1. Ta2V3C5 [P-6m2]: SevenNet-l3i5 (machine-learned potential) (remark: without LO-TO splitting) ω$_{max}$(Γ) 785 cm⁻¹